diffusion of the pair of substitutional C and a vacancy on Si sites along the (103)[010] symmetric tilt grain boundary in C11b WSi2 was studied in DFT-PBEsol (remark: not checked against measurements), where its energy of the defect at the boundary minus that of the same defect in bulk WSi$_{2}$ equals -2.34 eV.
Within RPBE, diffusion of the W self-interstitial along the coincidence interface of tetragonal WSi2(110) with Ti-terminated TiN(111) (4:9 supercell match, relative rotation 0.2°, with the strain (1.2% and 0.4%) applied to TiN) (remark: the same calculation in r2SCAN missed its lab check; an idealized interface; may depend on the cell's width; the defect's lowest form includes an antisite, and might come apart) is found to have an energy of the defect at the boundary minus that of the same defect in bulk WSi$_{2}$ of -3.63 eV.